Calculated properties

Σ15 (5-12)[11-2] symmetric tilt grain boundary in fcc Cu
functional: PBEsol + Landauer transport
remark: the same calculation in r2SCAN missed its lab check
resistance-area product: 0.127 fΩ m²
⟨R⟩, average electron reflection probability: 12.7 %
specific Landauer conductance (per unit area): 0.9998 ×10¹⁵ S/m²

zinc-blende GaAs, H at an interstitial site, charge +1, defect conc. 1E20 cm-3, w/o free-carrier scattering
functional: r2SCAN + T-matrix and Boltzmann transport
remark: this method missed its lab check on dopants that give free carriers; the defect's scattering is probably a little low; rough, as an atom is too loosely held to be harmonic
lattice thermal conductivity κL at 300 K with the defect modeled as a massless force-constant perturbation: 27.5 W/m·K